DFT-PBEsol run on PbAg2Se2 (P-3m1) finished: lowest optical phonon frequency at Γ (imaginary shown as negative) = 51.53 1/cm
HSE06+D3 run on AuBr3 (P-1) finished: lowest optical phonon frequency at Γ (imaginary shown as negative) = 31.28 1/cm
DFT-HSE06 run on Hf3Si3N8 (R-3m) finished: lowest optical phonon frequency at Γ (imaginary shown as negative) = 122.3 1/cm
DFT-PBEsol run on TaW3 (Immm), +2% biaxial strain in the (001) plane finished: lowest optical phonon frequency at Γ (imaginary shown as negative) = 151.4 1/cm
DFT-r2SCAN run on Sc3SeTe2 (Immm) finished: lowest optical phonon frequency at Γ (imaginary shown as negative) = 54.65 1/cm
DFT-PBEsol run on HfFeIrGa (F-43m) finished: lowest optical phonon frequency at Γ (imaginary shown as negative) = 181.4 1/cm
SevenNet-0 (machine-learned potential) run on KInMo2O8 (P-3m1) finished: lowest optical phonon frequency at Γ (imaginary shown as negative) = -26.48 1/cm
DFT-HSE06 run on HfTi2Hg3 (P4/mmm) finished: lowest optical phonon frequency at Γ (imaginary shown as negative) = 57.71 1/cm
rVV10 run on V2S5 (P21/m) finished: lowest optical phonon frequency at Γ (imaginary shown as negative) = 63.52 1/cm
DFT-PBEsol run on beta-Ga2O3, -1% biaxial strain in the (001) plane finished: lowest optical phonon frequency at Γ (imaginary shown as negative) = 106.3 1/cm, average electronic part of the relative permittivity = 4.159, long-wavelength refractive index n∞ averaged over polarisation directions = 2.039; vs expt.: unstrained Ga2O3 (C2/m): refractive index 1.92 (at 589 nm); unstrained Ga2O3 (β, C2/m): electronic permittivity 3.57
PET-MAD-S 1.6 (machine-learned potential) run on Sr2CuZn (R3m), +3.6% uniaxial strain along [11-20], other dimensions held finished: lowest optical phonon frequency at Γ (imaginary shown as negative) = 73.16 1/cm
vdW-DF3-opt2 run on Ba2CdH6 (Fm-3m) finished: lowest optical phonon frequency at Γ (imaginary shown as negative) = 96.86 1/cm